| Crystal | System | Theory | Remark | Thermochemical threshold energy at 0 K [eV] |
|---|---|---|---|---|
| gas-phase dissociative electron attachment e⁻ + HfCl4(NMe3) → HfCl4⁻ + NMe3 | - | r2SCAN-D4//ωB97X-D3(BJ) | not checked against measurements | -0.13 |
| the gas-phase ion-pair formation e⁻ + CF3CF2CH3 → CH3CFCF3⁺ + F⁻ + e⁻ | parent molecule: 1,1,1,2,2-pentafluoropropane | B2GP-PLYP-D3(BJ)//ωB97X-D3(BJ) | not checked against measurements | 10.18 |
| the gas-phase dissociative ionization e⁻ + iPrOH → OiPr + H⁺ + 2 e⁻ | parent molecule: isopropanol | r2SCAN-D4//ωB97X-D3(BJ) | - | 17.83 |
| gas-phase dissociative electron attachment e⁻ + Al(tBu)Cl2 → AlCl2⁻ + tBu | - | B2GP-PLYP-D3(BJ)//ωB97X-D3(BJ) | not checked against measurements | 0.73 |
| dissociative electron capture by gaseous AsH3 to give AsH2 + H⁻ | - | ωB97M-V//ωB97X-D3(BJ) | not checked against measurements | 2.33 |
| gas-phase dissociative electron attachment e⁻ + GeCl3(NEtMe) → GeCl3⁻ + NEtMe | - | ωB97M-V//ωB97X-D3(BJ) | not checked against measurements | -0.84 |
| the gas-phase dissociative ionization e⁻ + HfH3 → HfH2⁺ + H + 2 e⁻ | - | CCSD(T)//ωB97X-D3(BJ) | not checked against measurements | 10.21 |
| dissociative electron capture by gaseous SbS2 to give SbS + S⁻ | - | PBE0-D3(BJ)//ωB97X-D3(BJ) | not checked against measurements | 0.50 |
| the gas-phase ion-pair formation e⁻ + Nb(NH2)2 → Nb(NH2)⁺ + NH2⁻ + e⁻ | - | CCSD(T)//ωB97X-D3(BJ) | not checked against measurements | 9.98 |
| SiFI2 + H⁺ + 2e⁻ channel in the electron ionization of gas-phase SiHFI2 | - | r2SCAN-D4//ωB97X-D3(BJ) | not checked against measurements | 17.12 |
| gas-phase dissociative ionization e⁻ + Ru(allyl)(CO)3 → Ru(CO)3⁺ + allyl + 2 e⁻ | - | r2SCAN-D4//ωB97X-D3(BJ) | not checked against measurements | 10.21 |
| gas-phase dissociative ionization e⁻ + SiMe2(iBu) → SiMe(iBu)⁺ + CH3 + 2 e⁻ | - | B2GP-PLYP-D3(BJ)//ωB97X-D3(BJ) | not checked against measurements | 10.00 |
| dissociative attachment of a free electron to AlH2I (gas phase, products AlHI⁻ and H) | - | ωB97M-V//ωB97X-D3(BJ) | not checked against measurements | 1.59 |
| gas-phase dissociative electron attachment e⁻ + InH3(NHMe2) → InH2(NHMe2)⁻ (as loosely held pieces) + H | - | PBE0-D3(BJ)//ωB97X-D3(BJ) | not checked against measurements | 2.14 |
| gas-phase dissociative ionization e⁻ + GaMe(NH2) → GaMe⁺ + NH2 + 2 e⁻ | - | r2SCAN-D4//ωB97X-D3(BJ) | not checked against measurements | 9.90 |
| gas-phase dissociative electron attachment e⁻ + SiMe2(OH)2 → SiMe2(OH)⁻ + OH | - | CCSD(T)//ωB97X-D3(BJ) | not checked against measurements | 4.80 |
| the gas-phase dissociative ionization e⁻ + HfH2Cl → HfH2⁺ + Cl + 2 e⁻ | - | B2GP-PLYP-D3(BJ)//ωB97X-D3(BJ) | not checked against measurements | 12.48 |
| dissociative electron capture by gaseous Ir(O)H2 to give Ir(O)H + H⁻ | - | CCSD(T)//ωB97X-D3(BJ) | not checked against measurements; some of this molecule's thresholds have a large triples correction | 2.19 |
| gas-phase dissociative electron attachment e⁻ + WOCl4(NCMe) → WOCl3(NCMe) + Cl⁻ | NCMe: acetonitrile | ωB97M-V//ωB97X-D3(BJ) | not checked against measurements | -1.21 |
| gas-phase dissociative electron attachment e⁻ + HfF3(NMe2) → HfF3 + NMe2⁻ | - | r2SCAN-D4//ωB97X-D3(BJ) | not checked against measurements | 3.50 |
| gas-phase dissociative electron attachment e⁻ + PMe2(NCO) → PMe2⁻ + NCO | - | PBE0-D3(BJ)//ωB97X-D3(BJ) | not checked against measurements | 3.36 |
| the gas-phase ion-pair formation e⁻ + cyclohexanone → C6H9O⁺ (SMILES O=C1[CH]CCCC1) (rearranged) + H⁻ + e⁻ | - | PBE0-D3(BJ)//ωB97X-D3(BJ) | not checked against measurements | 10.59 |
| Sb⁻ + Cl channel of DEA to gaseous SbCl | - | B2GP-PLYP-D3(BJ)//ωB97X-D3(BJ) | not checked against measurements | 2.11 |
| gas-phase dissociative ionization e⁻ + ZrCpMe3 → ZrMe3 + Cp⁺ + 2 e⁻ | - | ωB97M-V//ωB97X-D3(BJ) | not checked against measurements | 12.82 |
| the gas-phase ion-pair formation e⁻ + SeI → Se⁺ + I⁻ + e⁻ | - | r2SCAN-D4//ωB97X-D3(BJ) | not checked against measurements | 8.93 |
| gas-phase dissociative electron attachment e⁻ + PCl2(NHtBu) → PCl(NHtBu) + Cl⁻ | - | r2SCAN-D4//ωB97X-D3(BJ) | not checked against measurements | -0.15 |
| the gas-phase dissociative electron attachment e⁻ + SiFBrI → SiBrI + F⁻ | - | B2GP-PLYP-D3(BJ)//ωB97X-D3(BJ) | not checked against measurements | 1.32 |
| gas-phase dissociative electron attachment e⁻ + ZnEt2 → ZnEt⁻ + C2H5 | - | B2GP-PLYP-D3(BJ)//ωB97X-D3(BJ) | not checked against measurements | 2.00 |
| gas-phase ion-pair formation e⁻ + Nb(NtBu)(OH)3 → Nb(NtBu)(OH)2⁺ + OH⁻ + e⁻ | - | r2SCAN-D4//ωB97X-D3(BJ) | not checked against measurements | 10.05 |
| gas-phase dissociative ionization e⁻ + Ru(acac)(cod) → Ru(acac) + cod⁺ + 2 e⁻ | acac: acetylacetonato, cod: 1,5-cyclooctadiene | r2SCAN-D4//ωB97X-D3(BJ) | not checked against measurements; a ground state's spin is unsure | 12.45 |
| gas-phase DEA channel AsCl2(SH) + e⁻ → AsCl2⁻ + SH | - | ωB97M-V//ωB97X-D3(BJ) | not checked against measurements; a ground state's spin is unsure | 0.70 |
| the gas-phase dissociative electron attachment e⁻ + POCl → PCl⁻ + O | - | PBE0-D3(BJ)//ωB97X-D3(BJ) | not checked against measurements | 5.18 |